1. orthorhombic Cu₃Sc₄Zn [Pmmm]: DFT (r2SCAN) bulk modulus 92 GPa
2. orthorhombic AuCsNa₂O₂ [Pnnm]: DFT (r2SCAN) r2SCAN gap without the coupling 2.32 eV